A thin (10-10)-oriented layer of Ca3IrAl3Si2 (about 12 Å thick (on the ordered crystal's own axes), with Ba for the outermost Ca) was studied in HSEsol+SOC, where its theoretical energy band gap equals 0.00 eV.
the MnFe2Co3(1 0 1) surface (P4/mmm) (10.7 Å film) was studied in r²SCAN, where its ⟨dNN⟩ equals 2.415 Å, its distance between the top and bottom atomic planes of the slab equals 9.792 Å and its minimum distance between any two atoms equals 2.344 Å.
An atomically thin sheet of ordered In0.25Ga0.75Se0.75S0.25 (Pm) (1 layer) was studied in LDA, where its IP equals 5.91 eV.
Within LDA, a tellurium-on-phosphorus substitution (Te_{P}) in GaAl2PSb2 (Cm) (1 in 6) is found to have a theoretical largest eigenvalue gap in the neighborhood of the Fermi level of 0.727 eV and a theoretical occupied-unoccupied gap of 0.000 eV.
A neutral zinc vacancy (V_{Zn}) (site 6 of 6) in ordered Hg0.25Zn0.75S (R3m) (48-atom cell) was studied in HSE (remark: doubtful), where its total magnetic moment per cell equals 0.000 μB.
Within r²SCAN, a molybdenum-on-tantalum substitution (Mo_{Ta}) (site 3 of 4) in TaW (P-1) (1 in 16) is found to have a substitution energy E_sub of -0.42 eV.
Within N12, S substituting for N (site 2 of 4) in Hf3Zr5N8 (P-1) (1 in 16) (remark: doubtful: it includes the strain energy of another functional's geometry) is found to have a substitution energy E_sub of 2.36 eV.
A neutral Sc-on-Mg antisite in Mg3Sc6O (R-3m) (40-atom cell, from the pure elements) was studied in r²SCAN, where its E_form equals -0.12 eV.
Within rev-vdW-DF2, Si2Sb2Te3S3 (P1) (remark: doubtful) is found to have an imaginary refractive index (589 nm) of 1.984.
Within r²SCAN, a silicon-on-aluminum substitution (Si_{Al}) (4-fold site) in La2Ag4ZnAl3 (C222) (1 in 9) is found to have an average DOS within approximately ±0.4 eV of the Fermi level of 0.584 states/eV per atom.
Within optPBE-vdW, Sn substituting for Al in Mg6ZnAl (P-6m2) (1 in 6) (remark: doubtful: it includes the strain energy of another functional's geometry) is found to have a substitution energy E_sub of -0.25 eV.
A neutral Zn vacancy (site 2 of 4) in Mg3Zn8Sn (P3m1) (36-atom cell) was studied in vdW-DF2, where its average DOS within approximately ±0.4 eV of the Fermi level equals 0.322 states/eV per atom.
InAsS3 (Immm) was studied in r²SCAN, where its directional harmonic mean hole mass ⟨1/mh*⟩⁻¹ equals 0.785 m_e.
Within SCAN, the ordered Hf0.5Ti0.5B2(1 0 0) surface (I-4m2) (6.4 Å film) is found to have a theoretical energy band gap of 0.00 eV.
A neutral strontium vacancy (V_{Sr}) (10-fold site) in Ba2Sr2Pd (P4/mmm) (30-atom cell) was studied in HSE, where its average DOS within approximately ±0.4 eV of the Fermi level equals 0.767 states/eV per atom.
Within HSE, the Mg2CdTe3(0 1 0) surface (Cc) (20.5 Å film) is found to have a theoretical energy band gap of 2.78 eV.